First-principles data

CrNaSe<sub>2</sub> in R-3m by RPBE => largest local spin magnetic moment μ<sub>spin</sub> 3.314 μB; vs measured: ordered moment = 2.3 μB (for Cr, neutron diffraction)
SnGeSi3 in R3m, In substituting for Sn (site 2 of 2), 1 in 6 by r²SCAN => substitutional energy 0.39 eV
Al<sub>4</sub>CdZnO<sub>8</sub> in F-43m, neutral Cd antisite on the Al site, 28-atom cell, from the pure elements by revPBE (remark: doubtful: it includes the strain energy of another functional's geometry) => defect formation enthalpy ΔH<sub>f</sub> 7.49 eV
Sn<sub>2</sub>Ag (111) in Fm-3m, 15.7 Å film by r²SCAN (remark: doubtful) => density of states N(E) averaged over approximately E<sub>F</sub> ± 0.2 eV 0.541 states/eV per atom